First-principles data

We ran PW91 on a (110)-oriented Mn₂CoNi surface in #123 (4.0 Å film) (remark: doubtful: it includes the strain energy of another functional's geometry) and found that its surface formation energy is 2.35 J/m2.
When a (001)-oriented ReSTe surface in #216 (5.0 Å film) is calculated with PBEsol, the surface formation energy is 0.67 J/m2.
When a (10-11)-oriented Y₂TeO₆ surface in #148 (19.5 Å film) is calculated with PBE (remark: doubtful: it includes the strain energy of another functional's geometry), the surface formation energy is 0.72 J/m2.
We ran r²SCAN on the (11-20) surface of θ-TaN in P-6m2 (7.3 Å film) (remark: doubtful: it includes the strain energy of another functional's geometry) and found that its surface formation energy is 3.45 J/m2.